Crystal  Symmetry  Functional  Result
Cs3Tl2Br7  I4/mmm  r²SCAN+rVV10  Fermi-level DOS including spin-orbit effects 0.18 per eV per atom
K2SrCu3F12  R-3m  r2SCAN  nearest-neighbour bond length d(Cu–F) 1.86 Å; nearest-neighbour bond length d(Sr–F) 2.52 Å; nearest-neighbour bond length d(K–F) 2.59 Å
BaPt2AlSn  P21/m  r2SCAN  reflectivity at 450 nm 43 %; reflectivity at 550 nm 57 %; reflectivity at 633 nm 60 %; reflectivity at 650 nm 61 %
Zr6AlTe2  P-62m  r2SCAN  real dielectric function ε_1(633 nm) -6.3; imaginary part of the dielectric function at 633 nm 25
Sc5Cr2C7  Cmmm  r2SCAN  main component V_zz of the EFG tensor at Cr -7.40 ×10²¹ V/m²; Cr quadrupolar asymmetry parameter η_Q 0.79; Cr quadrupolar coupling magnitude 26.8 MHz; highest pure quadrupole resonance frequency of chromium 14.8 MHz
CeO(SeO4)  C2/c  r2SCAN  energy above the convex hull 39 meV/atom; E_coh 4.87 eV/atom; ρ 4.11 g/cm^3
Na4InPu3S8  R-3m  r2SCAN  absolute value of the spin moment μ_S at the Pu site (SOC included) 4.54 Bohr magnetons; net μ_spin (SOC) 14.52 μB per formula unit
TaNb3N  P2/m  r2SCAN  elastic stiffness constant C11 388 GPa; elastic stiffness constant C12 132 GPa; elastic stiffness constant C13 166 GPa; elastic stiffness constant C22 330 GPa; elastic stiffness constant C23 158 GPa; elastic stiffness constant C33 374 GPa